Computed values

Co2NiSi6 (P-3m1), substitutional Fe impurity at the Co site, 12.5% Fe doping / AM05 / N(E) within ~0.4 eV of E_F 0.298 states/eV per atom
ZrTiVN3 (P3m1), neutral N vacancy (next to 3 V and 3 Zr), supercell of 24 atoms / PBE / N(E) within ~0.4 eV of E_F 0.501 states/eV per atom
L12 LuGa3 / SCAN (remark: doubtful) / N(E) within ~0.4 eV of E_F 0.304 states/eV per atom
Li2Si (R-3m) / PBEsol / N(E) within ~0.4 eV of E_F 0.181 states/eV per atom
A15 V3Si (Pm-3n) / PBEsol / N(E) within ~0.4 eV of E_F 1.247 states/eV per atom
IrPt3 (Pm-3m) / PBEsol / N(E) within ~0.4 eV of E_F 1.406 states/eV per atom / orientationally averaged unscreened plasma frequency 8.229 eV / direction-averaged ρλ 4.041 10⁻¹⁶ Ω m² / ΔH_mix from the Fm-3m end members Pt and Ir 77.31 meV/atom
RuAl2B6 (R-3m), neutral B-on-Al antisite, 36-atom cell / r2SCAN / N(E) within ~0.4 eV of E_F 0.198 states/eV per atom
L11 NiCu (R-3m), Au substituting for Cu, 25% Au / LDA / N(E) within ~0.4 eV of E_F 1.250 states/eV per atom / max. atomic spin moment m_s 0.128 Bohr magnetons
SnMoSe4 (P-6m2) / LDA / N(E) within ~0.4 eV of E_F 0.294 states/eV per atom
Si2GeC (P3m1) / LDA / N(E) within ~0.4 eV of E_F 0.223 states/eV per atom
Si7C (P-4m2), B substituting for C, 1 in 4 / RPBE / N(E) within ~0.4 eV of E_F 0.124 states/eV per atom
β-molybdenum monoboride, neutral B vacancy, supercell of 28 atoms / PBEsol / N(E) within ~0.4 eV of E_F 0.429 states/eV per atom
HfWS2Se2 (P3m1), neutral Se vacancy (next to 3 W), supercell of 24 atoms / optB88-vdW / N(E) within ~0.4 eV of E_F 0.296 states/eV per atom
Ba5Si3 (P4/ncc), substitutional Sr impurity at the Ba site (13-fold site), site fraction 1/20 / PBE / N(E) within ~0.4 eV of E_F 0.634 states/eV per atom
Co3NiSi8 (I4/mmm), neutral antisite Si on the Co sublattice (site 2 of 2), supercell of 24 atoms / PBE / N(E) within ~0.4 eV of E_F 0.272 states/eV per atom
NaPd3 (I4/mmm), substitutional Au impurity at the Pd site (site 1 of 2), site fraction 1/24 / PBE (remark: doubtful) / N(E) within ~0.4 eV of E_F 0.867 states/eV per atom